DFT results

[PET-OMat-S (machine-learned potential)] Ba2SnZn7 (space group No. 115): ΔE_f = -0.24 eV atom⁻¹
[DD-r²SCANH] NaO5PZr (space group No. 15): theoretical lowest direct bandgap = 7.459 eV, median energy of optical transitions = 13.85 eV
[PBEsol] HfNb3O8 (space group No. 166), -1% equibiaxial strain in (0001): DOS near E_F (about ±0.4 eV) = 0.756 states/eV per atom, elastic strain energy = 2.040 meV/atom, average in-plane stress (tensile positive) = -2.311 GPa
[rVV10] BCl5H3NSiSn (space group No. 11): electron band mass = 0.66 m₀